Calculated properties

* Br-passivated 2×1 Si(100) surface with each dimer atom capped by a single Br, one impact of a neutral 25 eV F atom, normal incidence, impact parameter 0.93 Å to Br (2.1 Å above the top) and 0.70 Å to Si (at the top), slab at 0 K, depths below the host's highest atom, negative above it: r2SCAN molecular dynamics (remark: one trajectory, not a mean) kinetic energy of the projectile at t = 561.2 fs 0.35 eV